Simulation summary

| Compound | Case | Theory | Remark | Binding energy E_b of the iridium 4f7/2 level with respect to the Fermi energy after calibration to one experimental line [eV] | Ir 4f7/2 chemical shift referenced to the substrate's own Ir 4f7/2 line [eV] |
|---|---|---|---|---|---|
| bare Ir(111) | surface Ir atom (bonded to 9 Ir, and to Si of the adsorbate; 0.1 Å above the adsorbate-free surface's top heavy atom; one of 2 alike) beside the adsorbed product of the step SiMe3* → SiMe2* + Me* (earlier: SiMe3(NMe2) dissociates at its bond to NMe2), coverage 0.98 per nm² | RPBE ΔSCF on r2SCAN+rVV10 geometries | its lab check passed, but had no case like this; the product may have lower forms | 60.38 | -0.42 |